Simulation summary

Q: What does GGA-PBEsol give for GeSiCSn [Pmn21] (+3% uniaxial strain along [100])?
A: The computed bandgap energy is 0.00 eV.

Task: estimate the vdW-DF-cx result for delafossite CuInO2 [R-3m].
Answer: computed bandgap energy 0.37 eV